DFT results

rev-vdW-DF2 gives the reaction Ru(CO)₄* + O* → Ru(CO)₃* + CO₂* on Ru(0001) precovered with 5.0 O per nm² (lateral cell area: 1.59 nm²) (remark: the barrier may be too low, as DFT didn't follow the whole path; DFT didn't follow the whole path) a Ru-O bond length in the transition state (breaking bond) of 2.72 Å, a C–O distance in the transition state, forming bond of 1.87 Å, an imaginary frequency of the transition state (magnitude, rigid slab) of 440 cm-1, a transition-state net Bader charge of the adsorbate of -1.15 e and a ΔE_ZPE‡ for the forward reaction of -0.03 eV.